First-principles data

Within r²SCAN, monoclinic VTi5C6 (C2/m) (+0.75% (100) biaxial strain) is found to have a theoretical E_gap of 0.00 eV.